At the HISS level, CRb [Pnma, orthorhombic] shows a calculated widest gap in the density of states around EF of 5.475 eV and a calculated energy separation between the highest filled and lowest empty states of 5.475 eV.
According to r²SCAN+D3(BJ), a two-dimensional structure of BO3Sb has a valence band maximum below the vacuum level of 6.12 eV.
According to PET-OMat-S (machine-learned potential), Sc6TeS4 [C2/m] has a formation enthalpy of -1.53 eV atom⁻¹.
At the DFT (PBEsol) level, a neutral La-on-Al antisite (La_Al) in Al3AuLa3Si2 [P31m, trigonal] (27-atom cell) shows a DOS within ~0.4 eV of EF of 0.547 states/eV per atom.
At the SOGGA11 level, a Ta-on-Se substitution (Ta_Se) (site 1 of 2) in γ-GaSe (7.14% Ta) shows a net magnetic moment of the simulation cell (spin only) of 1 μ_B and a largest local spin magnetic moment μ_spin of 0.491 μ_B.
According to HSE06 hybrid DFT, a (11-20)-oriented MgPb3S4 surface [R-3m, rhombohedral] (8.1 Å film) has a calculated lowest direct band-gap energy E_dir of 2.450 eV.
At the DFT (PBEsol) level, SbSc5Si2 [Fmmm, orthorhombic] shows a DOS within ~0.4 eV of EF of 1.216 states/eV per atom.
At the DFT (PBEsol) level, a (11-20)-oriented NiRhSb2Ti2 surface [R3m, rhombohedral] (8.4 Å film) shows a DOS within ~0.2 eV of EF of 0.688 states/eV per atom.
At the HSE06 hybrid DFT level, a (101)-oriented PtTa surface [P4/mmm, tetragonal] (4.6 Å film) shows a calculated bandgap energy of 0.00 eV. Experiment gives bulk PtTa (phase not stated) a band gap of 0 eV (a metal, no gap).
At the DFT (PBEsol) level, Br3K2Tl [Immm, orthorhombic] (remark: doubtful) shows a mh* (harmonic average over directions) of 0.839 mₑ.
According to r2SCAN meta-GGA, a (110)-oriented IrRuSc2 surface [Fm-3m, cubic] (6.7 Å film) has a work function Φ of 4.32 eV.
According to HSE06 hybrid DFT, a (110)-oriented Al5Ni4Ta surface [P4/mmm, tetragonal] (4.0 Å film) has a calculated bandgap energy of 0.00 eV.
According to DFT (PBEsol), Se substituting for C (site 2 of 2) in Hf8C3N2 [C2/m] (1 in 6) has a DOS within ~0.4 eV of EF of 0.442 states/eV per atom.
At the r2SCAN meta-GGA level, a neutral Si-on-Pd antisite (Si_Pd) (11-fold site) in BaPd6Si4 [P-6m2, hexagonal] (33-atom cell, from the pure elements) shows a defect formation enthalpy ΔHf of 2.31 eV.
At the r2SCAN meta-GGA level, a (110)-oriented BRu surface [I4_1md, tetragonal] (7.0 Å film) shows a mean nearest-neighbour (NN) spacing of 1.957 Å, an extent of the slab's atomic coordinates along the surface normal of 5.854 Å and a minimum distance between any two atoms of 1.733 Å.
According to HSE06 hybrid DFT, F18Ge2SnSr3 [R32, rhombohedral] has a formation enthalpy of -3.20 eV atom⁻¹.